DFT results

We ran PBEsol on a neutral phosphorus-on-arsenic antisite defect (next to 5 Al and 1 Ga) in GaAl6P3As4 in P-1 (periodic cell with 28 atoms) and found that its density of states within about 0.4 eV of the Fermi level is 0.360 states/eV per atom. When a (001) film of TaMo (about 11 Å thick ({110} on the underlying cubic axes), with W for the outermost Ta) is calculated with HSE06, the work function is 4.75 eV. We ran PBEsol on a neutral Ba vacancy in Ba2YbBiO6 in R-3 (30-atom cell, from the pure elements) and found that its formation energy is 8.52 eV. We ran CAM-B3LYP on selenium on the tellurium site (next to 4 Y) in SrY2Te4 in Cmcm (site fraction 1/16) and found that its calculated widest gap near the Fermi level is 4.325 eV and its calculated gap between filled and empty levels is 4.325 eV. We ran PBEsol on the (001) surface of Ti2NbPd8 in C2/m (12.0 Å film) and found that its work function is 4.13 eV. When Zr2Ir3In2 in R-3m is calculated with HSE06, the density of states within about 0.4 eV of the Fermi level is 0.222 states/eV per atom, the shear modulus (Hill average) is 62.07 GPa, the Young's modulus (Hill average) is 165.6 GPa, the elastic constant C11 is 274.7 GPa, the elastic constant C12 is 125.0 GPa and the elastic constant C13 is 110.5 GPa. When the (110) surface plane of Mg2Sc2Co in I4/mmm (8.8 Å thick film) is calculated with r2SCAN, the net magnetic moment is 0.06 μB per atom. We ran PBEsol on Hg3Mg6Se4S2Te3 in Cm and found that its hole mass (harmonic mean over directions) is 0.147 m_e and its energy of mixing from HgMg2Se2Te and HgMg2S2Te in the P3m1 structure is -0.170 meV/atom. We ran PBEsol on UCuGe in P-6m2 and found that its calculated band gap is 0.00 eV. We ran HSE06 on aluminum on the indium site (site 1 of 7) in In7P2As3Sb2 in Cm (site fraction 1/21) and found that its calculated gap between filled and empty levels is 0.140 eV. When Cd4ZnS4Te in Imm2 is calculated with r2SCAN+rVV10, the mean electron effective mass is 0.14 electron masses. We ran PBEsol on a neutral vacancy on the zirconium sublattice (site 4 of 4) in ScZr9Al2 in P4/mmm (periodic cell with 24 atoms) and found that its density of states within about 0.4 eV of the Fermi level is 1.111 states/eV per atom.